First-principles data

## Cd4MgLi2SiTe8 (I-4m2, No. 119), (213) slab
r²SCAN+rVV10 results
remark: may be polar
E_surf: 0.45 J/m²

## Ge3Te4 (R-3m, No. 166)
rev-vdW-DF2 results
E_f: -0.06 eV per atom

## WScC2 (P63/mmc, No. 194), (10-12) slab, alt. termination
r2SCAN results
WF: 4.14 eV

## TlGa3Al4I16 (P2), gap: HSE06, wavelength: 193, period: 100, width: 30, height: 150
Meep, on r²SCAN with the gap of HSE06 results
WGP extinction ratio at 193 nm: 39.6 dB
transmittance of the wire-grid polariser at a wavelength of 193 nm: 28 %

## SrCu3Ge4O12 (Im-3), temperature: 300
HSE06 results
four-phonon scattering rate normalized to the total rate for heat-carrying phonons at 300 K (BTE at the HSE06 level): 2.6 %

## WTaBaCsO6 (F-43m, No. 216)
r2SCAN results
ρ: 8.95 g/cc
signed distance to the hull of all other phases (positive above): 211 meV atom⁻¹
cohesive energy per atom: 6.18 eV per atom
density of states at the Fermi level: 0.19 per eV per atom

## Ni2O3 (P2/m, No. 10), temperature: 300
Boltzmann equation in r²SCAN+U results
remark: without scattering by spins
average lattice thermal conductivity at 300 K from the Boltzmann transport equation with r2SCAN+U: 20.71 W/(m·K)
r2SCAN+U phonon thermal conductivity at 300 K in the direction of poorest heat conduction: 6.60 W/(m·K)
κ_lat anisotropy (most conductive over least conductive direction) at T = 300 K calculated with r2SCAN+U: 6.4

## GeAsTe (Pnna, No. 52)
HSE06 results
theoretical energy band gap: 1.79 eV